ZrCpCl3 adsorbed on Al-terminated D023-ZrAl3(110)
functional: detailed balance with unit sticking on r²SCAN+rVV10//rev-vdW-DF2
remark: the same calculation in rev-vdW-DF2 missed its lab check on binding energies
log10 of the desorption rate constant in s⁻¹ at 200 °C: 0.8
log10 of the desorption rate constant in s⁻¹ at 300 °C: 3.8
log10 of the desorption rate constant in s⁻¹ at 400 °C: 5.9

Cu(acac)2 adsorbed on Al/Cu-terminated η2-CuAl(001) (axes b < c < a), acac: acetylacetonate
functional: detailed balance with unit sticking on optB88-vdW//rev-vdW-DF2
remark: the same calculation in rev-vdW-DF2 missed its lab check on binding energies
log10 of the desorption rate constant in s⁻¹ at 200 °C: -31.4
log10 of the desorption rate constant in s⁻¹ at 300 °C: -22.7
log10 of the desorption rate constant in s⁻¹ at 400 °C: -16.7